DFT results

At the DFT-r2SCAN level, Mg2Sc7InTiTe14Se2 in #160 shows a crystal density of 4.90 g/cm^3, an E_hull (compound itself excluded from the hull) of 21 meV per atom and an E_coh per atom of 4.06 eV atom⁻¹.
According to DFT-r2SCAN, strontium hexafluorogermanate in #148 has a crystal density of 4.65 g/cm^3, an E_hull (compound itself excluded from the hull) of -160 meV per atom and an E_coh per atom of 4.70 eV atom⁻¹.
According to DFT-r2SCAN, TaRh6Zn5 in #65 has a crystal density of 11.37 g/cm^3, an E_hull (compound itself excluded from the hull) of -10 meV per atom, an E_coh per atom of 4.58 eV atom⁻¹ and a density of states at the Fermi energy of 0.36 per eV per atom.
At the DFT-r2SCAN level, NaSr3Ge2Ta2O12 in Pn-3m shows a crystal density of 6.94 g/cm^3, an E_coh per atom of 5.91 eV atom⁻¹ and a density of states at the Fermi energy of 0.282 per eV per atom.